Y3Ni2Ge3 (Cmcm) by r2SCAN => current spin polarisation (positive for majority spin) 0.0 %, minimum plasma energy ħω_p over all directions 2.12 eV, largest plasma energy ħω_p along any direction 3.24 eV, ρ × λ 30.1 10⁻¹⁶ Ω m², resistivity–mean free path product along the most favorable axis 21.9 10⁻¹⁶ Ω m², highest ρλ among the transport axes 44.3 10⁻¹⁶ Ω m²
NaLiHg2Bi2 (P-3m1) by r2SCAN => volume 27.5 A^3/atom
Ca2 N1 Nb1 O3 (Pca21) by r2SCAN => formation energy per atom -2.73 eV/atom
H2 O1 Si2 (Pmmn) by r²SCAN+rVV10 => formation energy per atom -0.69 eV/atom